DFT results

At the DFT (PBEsol) level, NaHgPbSb (space group F-43m) shows a G_VRH of 10.10 GPa, a VRH-averaged elastic modulus E of 27.86 GPa, a second-order elastic constant C11 of 51.87 GPa, a second-order elastic constant C12 of 31.41 GPa and a second-order elastic constant C44 of 10.02 GPa. According to MACE-MPA-0 (machine-learned potential), TiFeIrGa (space group F-43m) has a G_VRH of 86.22 GPa, a VRH-averaged elastic modulus E of 225.9 GPa, a second-order elastic constant C11 of 276.2 GPa, a second-order elastic constant C12 of 159.6 GPa, a second-order elastic constant C44 of 112.0 GPa and a ν_VRH of 0.310. According to r2SCAN meta-GGA, Ca2SiSe4 (space group Cmmm) has a G_VRH of 28.06 GPa, a VRH-averaged elastic modulus E of 69.48 GPa, a ν_VRH of 0.238, a longitudinal wave velocity of the polycrystalline aggregate of 4.697 km/s, a transverse acoustic velocity v_T in polycrystalline form of 2.754 km/s and a Debye characteristic temperature from elastic data of 302.3 K. At the MACE-MPA-0 (machine-learned potential) level, Fe3Pt6MnNi2 (space group C2/m) (remark: not the ground state) shows a G_VRH of 81.84 GPa, a VRH-averaged elastic modulus E of 216.1 GPa, a maximum phonon frequency at Γ (simulation cell) of 237.0 1/cm, a ΔE_mix vs. P4/mmm FePt2Ni and P4/mmm FePt2Mn of 11.39 meV atom⁻¹, a ν_VRH of 0.320 and a longitudinal wave velocity of the polycrystalline aggregate of 4.552 km/s. According to PET-OMAD-S (machine-learned potential), Ag4Hg2Sn2SeS3Te4 (space group Cm) has a G_VRH of 12.44 GPa, a VRH-averaged elastic modulus E of 34.24 GPa, a maximum phonon frequency at Γ (simulation cell) of 297.3 1/cm, a ΔE_mix vs. Fmm2 Ag2HgSnSe2Te2 and Fmm2 Ag2HgSnS2Te2 of -0.455 meV atom⁻¹, a ν_VRH of 0.377 and a longitudinal wave velocity of the polycrystalline aggregate of 3.141 km/s. At the DFT (PBEsol) level, In5N2P3 (space group Cm) shows a G_VRH of 36.10 GPa, a VRH-averaged elastic modulus E of 94.78 GPa, a ν_VRH of 0.313, an empirically estimated Vickers hardness of 5.451 GPa, a longitudinal wave velocity of the polycrystalline aggregate of 4.895 km/s and a transverse acoustic velocity v_T in polycrystalline form of 2.554 km/s. At the DFT (PBEsol) level, Rb2LiLuCl6 (space group Fm-3m) shows a G_VRH of 13.18 GPa, a VRH-averaged elastic modulus E of 33.47 GPa, a second-order elastic constant C11 of 40.69 GPa and a second-order elastic constant C12 of 16.04 GPa. According to SevenNet-l3i5 (machine-learned potential), Pd4Hg3 (space group Immm) has a G_VRH of 25.96 GPa, a VRH-averaged elastic modulus E of 72.65 GPa, a maximum phonon frequency at Γ (simulation cell) of 152.9 1/cm, a ν_VRH of 0.399, a longitudinal wave velocity of the polycrystalline aggregate of 3.360 km/s and a transverse acoustic velocity v_T in polycrystalline form of 1.375 km/s. At the SevenNet-l3i5 (machine-learned potential) level, PdCo3SiGe3 (space group Cm) shows a G_VRH of 36.48 GPa, a VRH-averaged elastic modulus E of 101.1 GPa, a ν_VRH of 0.386, a longitudinal wave velocity of the polycrystalline aggregate of 4.977 km/s, a transverse acoustic velocity v_T in polycrystalline form of 2.149 km/s and a Debye characteristic temperature from elastic data of 300.6 K. According to MACE-MPA-0 (machine-learned potential), Ba2Sb2AsP3 (space group P1) has a G_VRH of 14.99 GPa, a VRH-averaged elastic modulus E of 38.78 GPa, a maximum phonon frequency at Γ (simulation cell) of 302.6 1/cm, a ΔE_mix vs. C2/m BaSbAs2 and C2/m BaSbP2 of 7.680 meV atom⁻¹, a ν_VRH of 0.294 and a longitudinal wave velocity of the polycrystalline aggregate of 3.232 km/s. According to MACE-MPA-0 (machine-learned potential), MgCdSTe (space group Pmc2_1) has a G_VRH of 14.92 GPa, a VRH-averaged elastic modulus E of 40.05 GPa, a ν_VRH of 0.342, a longitudinal wave velocity of the polycrystalline aggregate of 3.887 km/s, a transverse acoustic velocity v_T in polycrystalline form of 1.905 km/s and a Debye characteristic temperature from elastic data of 205.2 K. At the PET-OMat-S (machine-learned potential) level, Mg7InSn2 (space group I4/mmm) shows a G_VRH of 16.11 GPa, a VRH-averaged elastic modulus E of 42.57 GPa, a second-order elastic constant C11 of 69.57 GPa, a second-order elastic constant C12 of 18.83 GPa, a second-order elastic constant C13 of 31.78 GPa and a second-order elastic constant C33 of 53.27 GPa. According to MACE-MPA-0 (machine-learned potential), Mg2GaAl2InO8 (space group Cm) has a G_VRH of 80.15 GPa, a VRH-averaged elastic modulus E of 206.2 GPa, a maximum phonon frequency at Γ (simulation cell) of 677.2 1/cm, a ΔE_mix vs. R3m Mg2GaAl3O8 and R3m Mg2GaIn3O8 of 43.50 meV atom⁻¹, a ν_VRH of 0.286 and a longitudinal wave velocity of the polycrystalline aggregate of 7.648 km/s. According to PET-OMat-S (machine-learned potential), FeCoPt4Ni4 (space group P4mm) has a G_VRH of 80.79 GPa, a VRH-averaged elastic modulus E of 212.9 GPa, a second-order elastic constant C11 of 326.7 GPa, a second-order elastic constant C12 of 107.4 GPa, a second-order elastic constant C13 of 161.0 GPa and a second-order elastic constant C33 of 239.7 GPa. According to PET-OMAD-S (machine-learned potential), Cs2Cu6S2TeSe (space group Cm) has a G_VRH of 9.03 GPa, a VRH-averaged elastic modulus E of 23.20 GPa, a maximum phonon frequency at Γ (simulation cell) of 404.5 1/cm, a ΔE_mix vs. P3m1 CsCu3SSe and P3m1 CsCu3STe of 2.592 meV atom⁻¹, a ν_VRH of 0.284 and a longitudinal wave velocity of the polycrystalline aggregate of 2.591 km/s. At the PET-MAD-S 1.6 (machine-learned potential) level, Sc6PtTe2 (space group P-62m) shows a G_VRH of 36.40 GPa, a VRH-averaged elastic modulus E of 93.57 GPa, a second-order elastic constant C11 of 111.6 GPa, a second-order elastic constant C12 of 54.63 GPa, a second-order elastic constant C13 of 53.91 GPa and a second-order elastic constant C33 of 105.6 GPa.